DFT results

According to r²SCAN, 3C-SiC (uniaxial strain ∥ [111]: +1.5%) has an energy relative to the unstrained cell of 3.925 meV/atom and a uniaxial stress, positive in tension of 8.210 GPa. According to PBEsol, Li2CuPb in F-43m (using the Li2CuSn cell parameters) has a density of states within about 0.2 eV of the Fermi level of 0.243 states/eV per atom, a mean Fermi velocity of 10.51 10⁵ m/s, a shear modulus (Hill average) of 32.92 GPa, a Young's modulus (Hill average) of 85.13 GPa, an elastic constant C11 of 88.12 GPa and an elastic constant C12 of 58.71 GPa. At the PBEsol level, ScYAlN3 in P3m1 shows a formation energy of -1.6 eV per atom. At the PBE0@PBE level, antifluorite Rb2Se in Fm-3m shows a calculated band gap of 3.5 eV.